DFT results

Calculations on Mn2CoKO6 (P-31m) with r²SCAN+U yield a density of 3.77 g/cm³ and an energy above competing phases of -46 meV/atom. With r²SCAN, we obtain for a (103)-oriented W2TaCsN6 surface (I41/amd) a surface energy of 1.25 J/m². Calculations on chalcopyrite SnMgAs2 (I-42d) with an optimally tuned hybrid (PBE-based) yield a tuned share of exact exchange at short range of 27.0 % and a spread of the Wannier function that it's tuned on of 3.22 Å². With r²SCAN+U+rVV10, we obtain for MnPbSBr2 (Cmcm) a volume of 25.9 Å³ per atom. Calculations on FeNi2F6 (P21/c) with Boltzmann equation in r²SCAN+U yield a share of the lattice thermal conductivity that is tunnelling between modes at 300 K by the Boltzmann equation in r2SCAN+U of 6.00 % and a mean width of the phonons, as a share of their frequency, at 300 K by the Boltzmann equation in r2SCAN+U of 1.70 %. Calculations on Al7Ge2Si5Se6 (P3m1) with GGA-PBEsol yield a formation energy of -0.36 eV per atom. With r²SCAN+rVV10, we obtain for the (001) surface of Li2In4AlAs3Se4 (I-4m2) (remark: may be polar) a surface energy of 1.11 J/m². Calculations on SnBe2SiP4 (I-4) with r²SCAN yield a lattice thermal conductivity in its best direction at 300 K by the Boltzmann equation in r2SCAN of 46.13 W/(m K).